Simulation summary

| Formula | Space group | Method | Result |
|---|---|---|---|
| CrGeSe3 | R-3 | r2SCAN+rVV10 shifted to the HSE06 gap | n(0) 3.04; high-frequency relative permittivity 9.23; RI at 589 nm 3.70; Δn(λ → ∞) 0.394; Δn at 589 nm 0.613; direct absorption onset at α = 1 μm⁻¹ 1.94 eV |
| NiSn(BO3)2 | R-3 | r2SCAN+U shifted to the HSE06 gap | n(0) 1.83; high-frequency relative permittivity 3.34; RI at 589 nm 1.85; Δn(λ → ∞) 0.085; Δn at 589 nm 0.089; Vd 52 |
| MoO2IBr | Cc | r2SCAN+rVV10 shifted to the HSE06 gap | n(0) 3.36; high-frequency relative permittivity 11.3; RI at 589 nm 2.62; Δn(λ → ∞) 1.470; Δn at 589 nm 0.022; direct absorption onset at α = 1 μm⁻¹ 1.06 eV |
| Ba2PbTe3 | Immm | r2SCAN shifted to the HSE06 gap + SOC | n(0) 2.93; high-frequency relative permittivity 8.56; RI at 589 nm 3.77; Δn(λ → ∞) 0.303; Δn at 589 nm 1.109; direct absorption onset at α = 1 μm⁻¹ 1.86 eV |
| In3(PO4)2 | I-43d | r2SCAN shifted to the HSE06 gap | n(0) 1.90; high-frequency relative permittivity 3.60; RI at 589 nm 1.95; Vd 25; direct absorption onset at α = 1 μm⁻¹ 4.48 eV; calculated onset energy in excess of the band gap Eg 0.00 eV |
| thallium uranium plutonium oxide Tl2UPuO6 | Fm-3m | r2SCAN shifted to the HSE06 gap | n(0) 2.35; high-frequency relative permittivity 5.53; RI at 589 nm 2.46; Vd 14; direct absorption onset at α = 1 μm⁻¹ 2.86 eV; calculated onset energy in excess of the band gap Eg 0.26 eV |
| CrGeMoO6 | P42nm | r2SCAN+U shifted to the HSE06 gap | n(0) 2.39; high-frequency relative permittivity 5.72; RI at 589 nm 2.58; Δn(λ → ∞) 0.102; Δn at 589 nm 0.052; direct absorption onset at α = 1 μm⁻¹ 2.38 eV |
| potassium manganese oxide KMn2O4 | P-1 | r2SCAN+U shifted to the HSE06 gap | n(0) 2.07; high-frequency relative permittivity 4.28; RI at 589 nm 2.18; Δn(λ → ∞) 0.371; Δn at 589 nm 0.457; direct absorption onset at α = 1 μm⁻¹ 2.64 eV |
| Li2SiTe3 | Cmc21 | r2SCAN+rVV10 shifted to the HSE06 gap | n(0) 2.50; high-frequency relative permittivity 6.24; RI at 589 nm 2.79; Δn(λ → ∞) 0.141; Δn at 589 nm 0.287; direct absorption onset at α = 1 μm⁻¹ 2.39 eV |
| Na2CaAsF | P4/mmm | r2SCAN shifted to the HSE06 gap | n(0) 2.46; high-frequency relative permittivity 6.07; RI at 589 nm 3.11; Δn(λ → ∞) 0.270; Δn at 589 nm 0.819; direct absorption onset at α = 1 μm⁻¹ 2.00 eV |
| sodium yttrium plutonium oxide Na2YPuO4 | P2/m | r2SCAN shifted to the HSE06 gap | n(0) 1.92; high-frequency relative permittivity 3.70; RI at 589 nm 1.99; Δn(λ → ∞) 0.213; Δn at 589 nm 0.283; direct absorption onset at α = 1 μm⁻¹ 2.71 eV |
| LaCl2F | C2/c | r2SCAN shifted to the HSE06 gap | n(0) 1.74; high-frequency relative permittivity 3.01; RI at 589 nm 1.76; Δn(λ → ∞) 0.061; Δn at 589 nm 0.066; Vd 49 |
| LaWO4Cl | Pnma | r2SCAN shifted to the HSE06 gap | n(0) 2.03; high-frequency relative permittivity 4.14; RI at 589 nm 2.08; Δn(λ → ∞) 0.041; Δn at 589 nm 0.044; Vd 33 |
| vanadyl arsenate | Pnma | r2SCAN shifted to the HSE06 gap | n(0) 2.03; high-frequency relative permittivity 4.12; RI at 589 nm 2.11; Δn(λ → ∞) 0.050; Δn at 589 nm 0.056; Vd 18 |
| strontium silver iridium fluoride SrAgIrF6 | P-31c | r2SCAN shifted to the HSE06 gap + SOC | n(0) 1.70; high-frequency relative permittivity 2.88; RI at 589 nm 1.72; Δn(λ → ∞) 0.034; Δn at 589 nm 0.039; Vd 39 |
| barium calcium chromium oxide Ba2CaCr2O6 | I4/mmm | r2SCAN+U shifted to the HSE06 gap | n(0) 2.10; high-frequency relative permittivity 4.43; RI at 589 nm 2.34; Δn(λ → ∞) 0.125; Δn at 589 nm 0.380; direct absorption onset at α = 1 μm⁻¹ 2.17 eV |
| ordered Sr2FeW0.2Mo0.8O6 | P-1 | r2SCAN+U shifted to the HSE06 gap | n(0) 2.62; high-frequency relative permittivity 6.86; RI at 589 nm 1.94; Δn(λ → ∞) 0.315; Δn at 589 nm 0.518; direct absorption onset at α = 1 μm⁻¹ 1.08 eV |
| HfS2Cl2 | C2/m | r2SCAN+rVV10 shifted to the HSE06 gap | n(0) 2.22; high-frequency relative permittivity 4.94; RI at 589 nm 2.31; Δn(λ → ∞) 0.130; Δn at 589 nm 0.147; direct absorption onset at α = 1 μm⁻¹ 3.29 eV |
| thallium silver indium fluoride Tl2AgIn3F12 | R-3m | r2SCAN shifted to the HSE06 gap | n(0) 1.60; high-frequency relative permittivity 2.55; RI at 589 nm 1.62; Δn(λ → ∞) 0.027; Δn at 589 nm 0.029; Vd 41 |
| calcium cobalt hafnium oxide Ca2CoHfO6 | P21/c | r2SCAN+U shifted to the HSE06 gap | n(0) 2.38; high-frequency relative permittivity 5.64; RI at 589 nm 2.59; Δn(λ → ∞) 0.027; Δn at 589 nm 0.039; Vd 6.4 |
| CaZnSbH | P3m1 | r2SCAN shifted to the HSE06 gap | n(0) 3.12; high-frequency relative permittivity 9.75; RI at 589 nm 3.64; Δn(λ → ∞) 0.314; Δn at 589 nm 0.508; direct absorption onset at α = 1 μm⁻¹ 2.52 eV |
| UI3Cl | C2/m | r2SCAN+rVV10 shifted to the HSE06 gap | n(0) 2.21; high-frequency relative permittivity 4.87; RI at 589 nm 2.43; Δn(λ → ∞) 0.121; Δn at 589 nm 0.173; direct absorption onset at α = 1 μm⁻¹ 2.21 eV |
| potassium lithium tin chloride KLiSnCl6 | P-31c | r2SCAN+rVV10 shifted to the HSE06 gap | n(0) 1.70; high-frequency relative permittivity 2.88; RI at 589 nm 1.73; Δn(λ → ∞) 0.012; Δn at 589 nm 0.015; Vd 35 |
| magnesium hafnium zirconium nitride Mg3Hf2ZrN6 | C2/m | r2SCAN shifted to the HSE06 gap | n(0) 2.62; high-frequency relative permittivity 6.89; RI at 589 nm 2.79; Δn(λ → ∞) 0.205; Δn at 589 nm 0.242; direct absorption onset at α = 1 μm⁻¹ 3.30 eV |